Simulation summary

GaBP2 (P3m1), (11-20) surface, 5.2 Å film by hybrid DFT (HSE06) => calculated direct band gap 1.069 eV
In2TeSe (Cm), 2D sheet, 1L nanosheet by PBE+D3 => calculated direct band gap 1.505 eV
(010)-oriented Mg5ZnO6 surface (Cmmm), 6.3 Å thick by PBE+D3(BJ) => calculated direct band gap 3.429 eV
bismuth oxytelluride (Bi2O2Te) (I4/mmm), (101) surface, 11.4 Å thick by DFT (r2SCAN) => calculated direct band gap 1.099 eV